LDA gives a (001)-oriented surface of orthorhombic calcium titanium oxide (10.7 Å film) an ionization potential of 6.5 eV.
OFR2 gives the (111) surface of PdZn3 (space group Pm-3m) (8.8 Å film) a surface energy σ of 1.0 J/m².
r2SCAN predicts that a neutral missing Si atom (site 1 of 3) in rhombohedral PtNi2Si3 (space group R3m) (24-atom cell) has a DOS near EF (about ±0.4 eV) of 0.390 states/eV per atom.
PBEsol gives a neutral missing Cs atom in trigonal Cs2NaMnH6 (space group P-3m1) (30-atom cell) a cell spin magnetic moment of 7 μB and a max. atomic spin moment ms of 1.950 μB.
PBEsol predicts that Ru3Ir3Co (space group R3m) (remark: without LO-TO splitting) has a highest Γ-point phonon frequency of 271 cm^-1.
r2SCAN gives the (100) surface of LaCoNiP2 (space group I-4m2) (7.6 Å film) a work function of 3.9 eV.
SOGGA gives a (110)-oriented surface of tetragonal CsClF (space group I4/mmm) (12.0 Å film) an ionization potential of 5.9 eV.
rVV10 gives GeSSe (space group Pccm) an atomic volume of 28 Å^3/atom.
HSE06 gives a (010)-oriented surface of monoclinic NaBi2NbO6 (space group P2_1/c) (6.0 Å film) an electron affinity χ of 2.6 eV.
HSE06 gives substitutional Ni on the Zn site in chalcopyrite zinc germanium diarsenide (6.25% Ni) a max. atomic spin moment ms of 1.188 μB.
optB88-vdW gives a neutral Sb vacancy in InGa2AlSb4 (space group I-42m) (32-atom cell, from the pure elements) (remark: doubtful: it includes the strain energy of another functional's geometry) a formation energy E_f of 2.1 eV.
PBEsol+DMFT gives a neutral missing Na atom (site 2 of 2) in rhombohedral Na2PbMnBr6 (space group R3) (30-atom cell) a largest long-lived d-shell local moment in the paramagnetic state of 4.863 μB and a largest instantaneous d-shell magnetic moment of 4.877 μB.
r2SCAN gives tetragonal TiAg5 (space group P4/mmm) a DOS near EF (about ±0.4 eV) of 0.625 states/eV per atom, a shear modulus (VRH average) of 30.09 GPa, a Hill-averaged Young's modulus of 82.67 GPa, a c11 of 151.4 GPa, a c12 of 77.09 GPa and a c13 of 97.76 GPa.
r2SCAN+SOC predicts that Ca2Zn7In (space group P-4m2) has a DOS near EF (about ±0.4 eV) of 0.415 states/eV per atom.
mBEEF predicts that the (110) surface of Y2CuGa (space group Fm-3m) (7.4 Å film) has a DOS near EF (about ±0.2 eV) of 0.657 states/eV per atom.
BEEF-vdW gives triclinic Mg6InBi5 (space group P-1) a DOS near EF (about ±0.4 eV) of 0.374 states/eV per atom.